{"formula": "additional tin atom in the amorphous Si3N4 matrix", "case": "charge +4, mean over cells' lowest sites", "xc": "r2SCAN meta-GGA", "remark": "this method missed its lab check; a learned potential made the glass; charge or spin leaves the guest in some cells; an electronic state is unsure; the guest binds to a flaw of the glass in some cells", "nearest-neighbour distance from Sn [Å]": 2.07}
{"formula": "additional tin atom in the amorphous Al2O3 matrix", "case": "charge +3, mean over cells' lowest sites", "xc": "r2SCAN meta-GGA", "remark": "this method missed its lab check; a learned potential made the glass", "nearest-neighbour distance from Sn [Å]": 2.04}
{"formula": "cobalt", "sg": "No. 194", "case": "Sn substituting for Co at an ⟨a⟩-type edge dislocation on the prismatic plane, Burgers vector 1/3⟨11-20⟩, line along [0001], glide plane (1-100), one defect per 8.2 Å of line", "xc": "RPBE", "Sn nearest-neighbour distance in bulk [Å]": 2.61, "q_Löwdin(Sn), bulk [e]": -0.68, "Hirshfeld magnetic moment of Sn in the bulk [μB]": 0.11}
{"formula": "an extra Sn atom in amorphous AlN", "case": "charge +4, mean over cells' lowest sites", "xc": "r2SCAN meta-GGA", "remark": "this method missed its lab check; a learned potential made the glass", "nearest-neighbour distance from Sn [Å]": 2.06}